First-principles data

SevenNet-0+D3(BJ) (machine-learned potential) gives WSeTe (P-3m1, trigonal) a lowest optical phonon at the zone centre (negative if imaginary) of 16.77 cm⁻¹. optB88-vdW gives rutile tin dioxide a lowest optical phonon at the zone centre (negative if imaginary) of -46.08 cm⁻¹. r2SCAN+rVV10 predicts that SnAsBr (P3m1, trigonal) has a lowest optical phonon at the zone centre (negative if imaginary) of -27.76 cm⁻¹. LDA predicts that Hg2SeS (P-4m2, tetragonal) ((100) in-plane biaxial strain of -1.2%) has a lowest optical phonon at the zone centre (negative if imaginary) of 18.21 cm⁻¹. PET-OMat-S+D3(BJ) (machine-learned potential) gives 1T-HfS2 (P-3m1) (+1% biaxial strain in the (0001) plane) a lowest optical phonon at the zone centre (negative if imaginary) of 141.8 cm⁻¹. Stillinger-Weber (force field) predicts that zinc-blende cadmium telluride (under biaxial strain of -3% in the (001) plane, other dimensions fixed) has a lowest optical phonon at the zone centre (negative if imaginary) of 213.5 cm⁻¹. GFN1-xTB (tight binding) predicts that WSSe (P-6m2) has a lowest optical phonon at the zone centre (negative if imaginary) of 16.21 cm⁻¹. MACE-MPA-0 (machine-learned potential) predicts that TiMoB4 (Pmmm) has a lowest optical phonon at the zone centre (negative if imaginary) of 206.1 cm⁻¹. PET-OMat-S (machine-learned potential) predicts that Ge5C3 (P-43m) (-1% uniaxial strain along [001]) has a lowest optical phonon at the zone centre (negative if imaginary) of 136.2 cm⁻¹. PBE predicts that hexagonal-diamond Ge (P63/mmc) has a lowest optical phonon at the zone centre (negative if imaginary) of 51.75 cm⁻¹. PET-OMAD-S (machine-learned potential) gives MgGePAs (R3m, rhombohedral) a lowest optical phonon at the zone centre (negative if imaginary) of 56.58 cm⁻¹. PET-OMat-S (machine-learned potential) gives Ga5AlP3Sb3 (R3) a lowest optical phonon at the zone centre (negative if imaginary) of 50.40 cm⁻¹. PBE predicts that Pb2PdO3 (Immm) has a lowest optical phonon at the zone centre (negative if imaginary) of -173.3 cm⁻¹. r2SCAN+rVV10 predicts that platinum disulfide (P-3m1, trigonal) ((0001) in-plane biaxial strain of +2%) (remark: doubtful: it relaxed to a cell whose proportions differ from the given one's by over 8%) has a lowest optical phonon at the zone centre (negative if imaginary) of 293.4 cm⁻¹. PBE gives Sc2Ru3Ni3C2 (P-4m2, tetragonal) a lowest optical phonon at the zone centre (negative if imaginary) of 63.84 cm⁻¹. LDA gives Si3Ge5 (P-43m, cubic) (under biaxial strain of +1% in the (001) plane, other dimensions fixed) a lowest optical phonon at the zone centre (negative if imaginary) of 91.60 cm⁻¹.